crystal, space group, system, functional, remark, result
isolated neutral Si–Mo atom pair, -, "lowest electronic state found, relative to the separate atoms", scalar-relativistic MP2, not checked against measurements, energy relative to the separated atoms at R = 1.2 Å 41.81 eV; energy relative to the separated atoms at R = 1.4 Å 15.66 eV; energy relative to the separated atoms at R = 1.5 Å 9.027 eV; energy relative to the separated atoms at R = 1.6 Å 4.671 eV; energy relative to the separated atoms at R = 1.8 Å 0.280 eV; energy relative to the separated atoms at R = 2 Å -1.535 eV
a free-standing (111) film of 5 cation layers cut from non-polar orthorhombic (Pbcn) ZrO2, -, "indexed on a 5.0 × 5.6 × 5.2 Å cell, with 2 H2O taken up on each face per 48 Å² cell", one-shot HSE06 on r2SCAN+rVV10 orbitals and geometries, this method missed its lab check; the Pbcn crystal isn't quite a minimum; it may have no barrier to the lower form; sensitive to the arrangement of H; only metastable; the k-mesh can miss a band edge, ionisation energy from the bulk band edge (mean of both faces) 8.36 eV
gas-phase dissociative ionization e⁻ + P(OMe)2 → P(OMe) + OCH3⁺ (rearranged) + 2 e⁻, -, -, B2GP-PLYP-D3(BJ)//ωB97X-D3(BJ), not checked against measurements, 0 K thermochemical limit for the reaction 10.73 eV
*Ti(CH3)2 → *Ti(CH2)(CH3) + *H on Al3Ti(110) (Al-terminated), -, -, optB88-vdW//rev-vdW-DF2, "the same calculation in rev-vdW-DF2 missed its lab check; the barrier may be too low, as DFT didn't follow the whole path", forward activation barrier from the adsorbed reactant 0.78 eV
RuAl, Pm-3m, "Pd on Ru's site at the antiphase boundary on (112), with a shift of 1/2[11-1], after sliding sideways from the ideal structure", r²SCAN, -, "Bader charge of Pd at the site nearest the fault plane -1.38 e; nearest-neighbour distance of Pd at the site closest to the fault plane 2.559 Å; Q_Bader(Pd), far from the fault -1.58 e; Pd nearest-neighbour distance far from the fault plane 2.627 Å; relaxation volume far from the fault 1.1 Å^3"
reaction CCHCHCHC* → CHCHCHC* + C* on Si-terminated ZrSi2(021) (axes c < a < b), -, -, rev-vdW-DF2, not checked against measurements, reaction energy at infinite separation of the adsorbed species -0.61 eV
the gas-phase ion-pair formation e⁻ + CHClI2 → CHClI⁺ + I⁻ + e⁻, -, -, CCSD(T)//ωB97X-D3(BJ), not checked against measurements, 0 K thermochemical limit for the reaction 6.90 eV
"WOCl4 adsorbed on the clean, buckled-dimer Ge(100)-p(2×2) surface", -, "coverage 0.78 per nm², intact", r2SCAN+rVV10, "this method missed its lab check; at best metastable, as a reacted form is lower in r2SCAN+rVV10", "electronic adsorption energy ΔE_ads, exothermic negative -1.54 eV"